Computed values

At the r²SCAN level, hexagonal WHfN$_{2}$ (space group P-6m2, hexagonal) (+3% biaxial strain in the (0001) plane) (remark: doubtful) shows an energy relative to the unstrained cell of 35.18 meV/atom.
In the lab, Rh (Fm-3m) shows a C44 of 184 GPa (single crystal), a Poisson's ratio of 0.27, a longitudinal speed of sound of 6194 m/s (fcc), a transverse speed of sound of 3470 m/s, or 3.47 km/s and a Debye temperature of 500 K (fcc, calorimetric, low-temperature limit). According to PBE, cubic rhodium metal (space group Fm-3m, cubic) has an elastic constant C44 of 185.8 GPa, a Poisson's ratio (Hill average) of 0.251, a longitudinal speed of sound in a polycrystal of 6.167 km/s, a transverse speed of sound in a polycrystal of 3.554 km/s and an elastic Debye temperature of 486.9 K.